DFT results

monoclinic GaAlO3(001) surface [C2/m], thickness t = 11.1 Å by PBEsol → electron affinity χ 4.82 eV